Calculated properties

With r2SCAN, we obtain for intermetallic Sc2Au2Sn (space group P4/mbm, tetragonal) a formation energy per atom of -0.81 eV atom⁻¹.

Calculations on Sc2BC2 (space group I4/mmm, tetragonal) with r2SCAN yield a bulk modulus of 147 GPa.